Computed values

formula	symmetry	case	method	remark	result
gaseous 1-methylcyclopentadiene (MeCpH)	-	C atom (bonded to 3 C), isolated-molecule calculation	r²SCAN ΔSCF on r²SCAN+rVV10 geometries	-	core-level C 1s binding energy (from the vacuum level, calibrated to one measured line) 290.05 eV; core-level C 1s binding-energy shift (relative to C bonded to 4 H in gaseous CH4) -0.79 eV; initial-state part of the C 1s shift (relative to C bonded to 4 H in gaseous CH4) 0.68 eV; final-state (screening) part of the C 1s shift (relative to C bonded to 4 H in gaseous CH4) -1.47 eV
ZnO (wurtzite), Ga content 8.33% of cation sites, compensating cation vacancies 4.17% of cation sites	-	relaxed lattice parameters and positions (zero stress), one Zn42Ga4O48 SQS, no configurational averaging	HSE06	not checked against measurements	electromechanical coupling kt² 7.7 %
tungsten	Im-3m	He interstitial, helium pressure of 1 bar, provided no compound is formed	RPBE on rescaled r²SCAN geometries	not checked against measurements	log10 of the solubility in He atoms per host atom (100 °C) -93.9; log10 of the solubility in He atoms per host atom (400 °C) -54.5; log10 of the solubility in He atoms per host atom (800 °C) -36.2
germanium	Fd-3m	V on Ge's site at the intrinsic stacking fault on (111), net charge +1, measured from its energy on the bulk site	r²SCAN (VASP)	not checked against measurements; the charge may not stay on the guest	site energy (0.4 Å from the fault's middle, in hexagonal stacking) -0.036 eV; site energy (2.9 Å from the fault's middle, in hexagonal stacking) -0.014 eV; site energy (3.7 Å from the fault's middle, in cubic stacking) -0.037 eV; site energy (10.3 Å from the fault's middle, in cubic stacking) -0.002 eV
hydroxylated (101) surface of α-cristobalite SiO2, 4.9 OH nm⁻², all single silanols	-	reaction O-SiMe3* + BCl3 → O-BCl2* + SiMe3Cl (inhibitor's displacement; following O-H* + SiMe3(NMe2) → O-SiMe3* + HNMe2; the grafted Si is bonded to one O of the surface), 1.63 nm² surface cell	transition-state theory on rev-vdW-DF2//r²SCAN+rVV10	not checked against measurements	log10 of the rate constant of crossing the barrier in s⁻¹ (from the adsorbed state, 300 °C) -4.8; log10 of the rate constant of crossing the barrier in s⁻¹ (from the adsorbed state, 400 °C) -2.4
O_i near the a-Al2O3/a-InGaZnO4 interface	-	amorphous InGaZnO4 layer, 1.5 Å away from interface 1, bonded to 1 oxygen when the charge is +2, and to 1 aluminum and 1 gallium when it is -2	HSE06	one site in one model; this method missed its lab check	isotropic O-17 hyperfine coupling of the atom with the most spin (charge state +2) -47.5 MHz
the reaction Ir(CH3)(CO)3* → Ir(CO)3* + CH3* on Al/Ir-terminated IrAl(110)	-	-	harmonic transition-state theory on r²SCAN+rVV10//rev-vdW-DF2	the same calculation in rev-vdW-DF2 missed its lab check on barriers	log10 of the forward rate constant in s⁻¹ (200 °C) 2.0; log10 of the forward rate constant in s⁻¹ (300 °C) 3.9; log10 of the forward rate constant in s⁻¹ (400 °C) 5.3; log10 of the backward rate constant in s⁻¹ (300 °C, per site at unit coverages) 1.9
Mo–Pt pair (neutral atoms, isolated)	-	lowest-lying state found, unrestricted orbitals	scalar-relativistic r²SCAN	-	net number of unpaired spins (0.8 Å apart) 4; net number of unpaired spins (0.9 Å apart) 4; net number of unpaired spins (1 Å apart) 4; net number of unpaired spins (1.1 Å apart) 4; net number of unpaired spins (1.2 Å apart) 4; net number of unpaired spins (1.3 Å apart) 4
dititanium nitride	P4_2/mnm	Ge on the Ti site, rich limits from the elemental reference phases or the onset of spontaneous vacancy formation, neglecting secondary compound phases	PBEsol on r²SCAN geometries	not checked against measurements	solution energy (Ti-rich, Ge from bulk Ge) 3.52 eV; solution energy (N-rich, Ge from bulk Ge) 1.31 eV
AsTiZr	I4/mmm	r2SCAN-relaxed structure	r²SCAN + SOC + Boltzmann transport with a constant relaxation time	the same calculation in r2SCAN missed its lab check on Hall coefficients for a constant mean free path; so anisotropic that a polycrystal's value can lie far from the mean	ordinary weak-field Hall coefficient at 295 K (negative if electron-like) (field along a) 17.4 ×10⁻¹⁰ m³/C; ordinary weak-field Hall coefficient at 295 K (negative if electron-like) (field along c) 1.33 ×10⁻¹⁰ m³/C; ordinary weak-field Hall coefficient at 295 K (negative if electron-like) (averaged over directions) 12.1 ×10⁻¹⁰ m³/C
amorphous InGaZnO_x (In/Ga/Zn molar ratio 4/1/1)	-	O atom (bonded to 3 In and 1 Zn; 2.98 Å from the defect) at an O vacancy (charge +2; the missing O was bonded to 2 In, 1 Ga and 1 Zn; nearest metals Ga at 2.3 Å, In at 2.3 Å, In at 2.5 Å, Zn at 2.7 Å and In at 3.6 Å)	r2SCAN	not checked against measurements; a learned potential made the glass; includes a lasting rearrangement of the glass; without the cell's charged background, about 0.2 eV higher per unit of positive charge; with the core hole its sign may differ	initial-state O 1s binding-energy shift (relative to its element's mean in the defect-free film) -0.06 eV; initial-state O 1s binding-energy shift (relative to the same atom without the defect) -0.22 eV
gas-phase dissociative ionization e⁻ + ZrCpBr2 → ZrCpBr + Br⁺ + 2 e⁻	-	-	PBE0-D3(BJ)//ωB97X-D3(BJ)	not checked against measurements	thermochemical threshold energy at 0 K 16.17 eV